- Mn₄FeNi₃Ge₄ (space group Imm2, No. 44): DFT-PBEsol magnetization M 0.90 μ_B/atom
- YbNiC₂ (space group Amm2, No. 38), (010) face, slab thickness = 4.5 Å: DFT-r2SCAN (remark: 4f moments left out) magnetization M 0.00 μ_B/atom
- MoCr₃Rh₄ (space group I4/mmm, No. 139), (100) face, slab thickness = 5.6 Å: DFT (LDA) (remark: not the ground state; doubtful) magnetization M 0.47 μ_B/atom
- PuIn (space group P4/mmm, No. 123), (110) face, slab thickness = 11.0 Å: PBEsol+SOC (remark: doubtful: the cells may be in different spin or electronic states, so their differences needn't come from the stated change) magnetization M 2.61 μ_B/atom